Calculated properties

With r2SCAN, we obtain for a neutral Mo vacancy defect ($\mathrm{Vac_{Mo}}$) in ordered W$_{2.5}$Mo$_{0.5}$Al [P-4m2, #115] (32-atom cell) a mean outward relaxation of the nearest neighbours around the defect of -0.007 Å and a maximum atomic displacement in the host lattice of 0.096 Å.
Calculations on WTiO$_{4}$(1 1 0) surface [Pmc2$_{1}$, #26] (3.6 Å film) with PBEsol yield a surface energy σ of 0.51 J m⁻².
With HSE06, we obtain for a neutral Ga-on-In antisite ($\mathrm{Ga_{In}}$) (site 3 of 4) in In$_{4}$GaAl$_{2}$N$_{7}$ [Cm, #8] (28-atom cell, from the pure elements) a formation energy of -1.17 eV.
With HSE06, we obtain for KPbBi(10-10) surface [P6$_{3}$mc, #186] (4.0 Å film) an EA of 3.71 eV.
With GW (G0W0@r²SCAN), we obtain for a neutral Mg vacancy defect ($\mathrm{Vac_{Mg}}$) in MgIn$_{2}$SnO$_{6}$ [R3, #146] (40-atom cell) a calculated maximum gap around the Fermi energy of 1.889 eV.
Calculations on a neutral Cl interstitial in CsPbBiCl6 [P312] (27-atom cell, from the pure elements) with PBEsol yield a formation energy of 0.34 eV.
Calculations on Zr$_{2}$TiSi$_{2}$ [P4/mbm, #127] with PET-OMAD-S (machine-learned potential) yield a Debye temperature (elastic) of 459.9 K.
Calculations on WPt$_{3}$(0 0 1) surface [Pmmn, #59] (9.7 Å film) with HSEsol+SOC yield an electron work function of 5.42 eV.
With HSE06, we obtain for the (100) surface of Rb2AsOF5 [I4mm] (5.9 Å film) a surface energy σ of 0.14 J m⁻².
Calculations on TaWSi$_{4}$ [P4/mmm, #123] with LDA yield a density of states N(E) averaged over approximately E$_{F}$ ± 0.2 eV of 0.217 states/eV per atom.
With LDA, we obtain for neutral O at an interstitial site ($\mathrm{O_{i}}$) in Y$_{10}$Sn$_{3}$As$_{3}$ [P-62m, #189] (32-atom cell, from the pure elements) (remark: doubtful: it includes the strain energy of another functional's geometry) a formation energy of -6.05 eV.
Calculations on SrCaNi$_{3}$(11-20) surface [P3m1, #156] (4.0 Å film) with r2SCAN yield a surface energy σ of 1.04 J m⁻².
With HSE06, we obtain for ordered Hg$_{0.6}$Zn$_{0.4}$Te(1 0 0) surface [Imm2, #44] (4.5 Å film) a surface energy σ of 0.13 J m⁻².
Calculations on Ta at the Hf position ($\mathrm{Ta_{Hf}}$) (next to 2 Se and 4 Te) in Hf$_{4}$SSe$_{4}$Te$_{3}$ [P1, #1] (1 in 8) with MGGAC yield a density of states N(E) averaged over approximately E$_{F}$ ± 0.4 eV of 0.267 states/eV per atom.
With PBEsol, we obtain for a neutral Sn-on-Ge antisite ($\mathrm{Sn_{Ge}}$) (next to 1 Si and 3 Sn) in ordered Sn$_{0.2}$Ge$_{0.6}$Si$_{0.2}$ [P1, #1] (30-atom cell) a density of states N(E) averaged over approximately E$_{F}$ ± 0.4 eV of 0.096 states/eV per atom.
Calculations on ordered Rb$_{2}$S$_{0.5}$Se$_{0.5}$ [R-3m, #166] with PBEsol+D3(BJ) (remark: doubtful: it includes the strain energy of another functional's geometry) yield a ΔE$_{f}$ of -1.12 eV per atom.
With r²SCAN+SOC, we obtain for a neutral Hf vacancy defect ($\mathrm{Vac_{Hf}}$) in a sheet of Hf$_{2}$TaSe$_{6}$ (27-atom cell) (remark: doubtful) an electron work function of 5.88 eV.
With HSE06+D3(BJ), we obtain for a neutral Cl-on-Pb antisite in La2PbCl2 [P-3m1] (30-atom cell) (remark: doubtful: the moment doesn't fit the electron count, so bands are partly filled on this k-mesh) a calculated maximum gap around the Fermi energy of 0.486 eV, a calculated HOMO-LUMO energy gap ΔE$_{HL}$ of 0.000 eV, a M$_{tot}$ per cell of 0.501 μB and a maximum spin magnetic moment on a single atom of 0.040 μB.
Calculations on ordered Zr$_{0.75}$Ti$_{0.25}$N [I4/mmm, #139] with vdW-DF-C09 yield a density of states N(E) averaged over approximately E$_{F}$ ± 0.4 eV of 0.398 states/eV per atom.
With r2SCAN, we obtain for P at the O position ($\mathrm{P_{O}}$) (site 1 of 2) in orthorhombic SrHfO$_{3}$ [Pnma, #62] (1 in 24) a M$_{tot}$ per cell of 1 μB and a maximum spin magnetic moment on a single atom of 0.478 μB.
With PBEsol, we obtain for Ca at the Ba position ($\mathrm{Ca_{Ba}}$) (site 1 of 2) in Ba$_{3}$Hf$_{2}$InO$_{9}$ [P-3m1, #164] (1 in 6) a substitution energy of 0.53 eV.
With HISS, we obtain for Hf$_{5}$Rh$_{4}$Zn(1 0 1) surface [P4/mmm, #123] (12.9 Å film) a density of states N(E) averaged over approximately E$_{F}$ ± 0.2 eV of 0.527 states/eV per atom.
Calculations on Cs$_{2}$AlH$_{5}$ [P4/mmm, #123] with SevenNet-l3i5 (machine-learned potential) yield an elastic modulus C$_{44}$ of 14.36 GPa, a highest zone-center phonon frequency of the computed cell of 1358 1/cm, a Poisson's ratio from the Hill-averaged bulk and shear moduli of 0.203, a v$_{L}$ (polycrystal) of 3.317 km/s, a polycrystalline transverse sound velocity of 2.025 km/s and a Debye temperature (elastic) of 244.0 K.
With r2SCAN, we obtain for Pt at the Pd position ($\mathrm{Pt_{Pd}}$) (5-fold site) in MgPd$_{4}$Sn$_{2}$ [R-3m, #166] (1 in 16) a substitution energy of 0.02 eV.
With PBEsol, we obtain for TaNi7As2 [I4/mmm] a density of states N(E) averaged over approximately E$_{F}$ ± 0.2 eV of 0.737 states/eV per atom, an arithmetic mean of the Voigt and Reuss shear moduli of 57.07 GPa, a VRH-averaged elastic modulus E of 155.8 GPa, an elastic modulus C$_{11}$ of 241.4 GPa, an elastic modulus C$_{12}$ of 166.3 GPa and an elastic modulus C$_{13}$ of 171.4 GPa.
Calculations on a neutral B-on-Al antisite (site 1 of 2) in GaAl2B3N6 [Pm] (24-atom cell) with r²SCANh yield a calculated maximum gap around the Fermi energy of 3.999 eV and a calculated HOMO-LUMO energy gap ΔE$_{HL}$ of 3.999 eV.
With r2SCAN, we obtain for Ag substituting for Cu in BaCuSi2P3 [P21/m] (1 in 6) a lattice parameter a of 4.582 Å, a unit-cell edge length b of 10.24 Å, a unit-cell parameter c of 6.972 Å, a mean distance between the dopant and its 3 nearest neighbours of 2.498 Å and a relative change in volume per atom of 1.013 %.
With N12, we obtain for ordered Cs$_{1.5}$Rb$_{1.5}$Bi(11-20) surface [P3m1, #156] (16.1 Å film) a density of states N(E) averaged over approximately E$_{F}$ ± 0.2 eV of 0.837 states/eV per atom.
With PBEsol, we obtain for YLu$_{2}$AlN [P4/mmm, #123] a reflectivity at 589 nm of 56.87 %, a 589 nm refractive index of 4.200, an extinction coefficient at 589 nm of 3.451, a 193 nm refractive index of 1.230 and an extinction coefficient at 193 nm of 1.633.
With LDA, we obtain for the (100) surface of Ca2Cu2Ga [Immm] (6.3 Å film) (remark: doubtful) a density of states N(E) averaged over approximately E$_{F}$ ± 0.2 eV of 0.606 states/eV per atom.
With MS-PBEl, we obtain for TaWMo$_{4}$(1 0 0) surface [Cmmm, #65] (6.7 Å film) an electron work function of 4.62 eV.
Calculations on a neutral Sr-on-Na antisite ($\mathrm{Sr_{Na}}$) in NaSrRu$_{2}$O$_{6}$ [Pmc2$_{1}$, #26] (40-atom cell) with PBEsol (remark: doubtful) yield a spin polarization ratio near the Fermi energy of 5.98 %.